DFT results

Compound; Symmetry; System; Theory; Remark; Density of states within about 0.4 eV of the Fermi level [states/eV per atom]
MoTaSe2S2; P-6m2, #187; 2 + 2 superlattice; LDA; doubtful; 0.368